Q: What does HSE06 give for CaLa4Zn5 (P4/mmm) (remark: doubtful: it includes the strain energy of another functional's geometry)?
A: The ΔHf is -0.3 eV atom⁻¹.

Task: estimate the PET-OMat-S (machine-learned potential) result for Cu₄Ag₄Al (Cm).
Answer: ΔHf 0.0 eV atom⁻¹

Q: What does PET-OMat-S (machine-learned potential) give for La₃Al₂ (P4/mbm)?
A: The ΔHf is -0.3 eV atom⁻¹.

Task: estimate the r2SCAN result for RbNiInCl₆ (P312).
Answer: ΔHf -1.5 eV atom⁻¹

Q: What does r2SCAN+rVV10 give for CaLa₂Ni₂ (Cmmm)?
A: The ΔHf is -0.2 eV atom⁻¹.

Q: What does PET-OMAD-S (machine-learned potential) give for V₄W₄Sn (Imm2)?
A: The ΔHf is 0.0 eV atom⁻¹.

Task: estimate the SevenNet-l3i5 (machine-learned potential) result for Sr₂SiGeS₆ (Fm-3m).
Answer: ΔHf -0.9 eV atom⁻¹

Q: What does r2SCAN give for ScFe4Ga4Al4 (I4/mmm) (remark: doubtful)?
A: The ΔHf is -0.3 eV atom⁻¹.

Q: What does BEEF-vdW give for Zr3TiV6Ir2 (R3m)?
A: The ΔHf is -0.4 eV atom⁻¹.

Q: What does r2SCAN give for TiCoGe (Pnma)?
A: The ΔHf is -0.6 eV atom⁻¹.

Q: What does HSE06 give for Au₃In₃Sn (R-3) (remark: doubtful: it includes the strain energy of another functional's geometry)?
A: The ΔHf is -0.1 eV atom⁻¹.

Q: What does PBEsol give for AgCuGa2TeSe3 (P1)?
A: The ΔHf is -0.4 eV atom⁻¹.

Q: What does r2SCAN give for RbAg₃Se₂ (C2/m)?
A: The ΔHf is -0.5 eV atom⁻¹.

Q: What does r2SCAN+rVV10 give for Mg₂SnZnO₄ (Pm)?
A: The ΔHf is -2.1 eV atom⁻¹.

Q: What does r2SCAN give for Au₆InBi₅ (R32)?
A: The ΔHf is -0.1 eV atom⁻¹.

Q: What does r2SCAN+SOC give for YRh₂As₂ (P4/nmm) (remark: doubtful: it includes the strain energy of another functional's geometry)?
A: The ΔHf is -1.0 eV atom⁻¹.